Simulation summary

compound	case	method	remark	intensity-weighted average harmonic wavenumber [cm-1]	anharmonic frequency (Morse estimate) [cm-1]	ω_harm (D in place of H) [cm-1]
α-cristobalite SiO2(101) surface with 4.9 single silanol groups per nm²	band of the symmetric C-H stretch of CH3 bonded to Si (3 modes per cell) at the reacting site before the step O-SiMe3* + WF6 → O-WF5* + SiMe3F (earlier: SiMe3(NMe2) binds at O-H and loses NMe2 as HNMe2), 1.6 nm² surface cell	r²SCAN+rVV10	such values missed their lab check in r2SCAN+rVV10	3008	2882	2162